First-principles data

When Re3P (C2/m) is calculated with PBE, the formation energy is -0.11 eV per atom.
We ran r2SCAN on BiO(PO4) (C2/c) and found that its formation energy is -1.57 eV per atom.